Calculated properties

According to r²SCAN, Ca2(CN2)F2 [P-3m1] has an electron Fröhlich coupling constant of 3.03, a binding energy of the electron polaron of 184 meV, an electron-polaron mass m$_{pol}$ of 1.3 m_0, a Fröhlich α (holes) of 10.2 and an average LO phonon energy of 58 meV. At the r²SCAN level, Ca$_{4}$TiN$_{4}$ [P$\bar{1}$] shows an electron Fröhlich coupling constant of 1.27, a binding energy of the electron polaron of 83 meV, an electron-polaron mass m$_{pol}$ of 0.72 m_0, a Fröhlich α (holes) of 2.38, an E$_{b}$ (hole polaron) of 159 meV and a h⁺ polaron eff. mass of 3.3 m_0.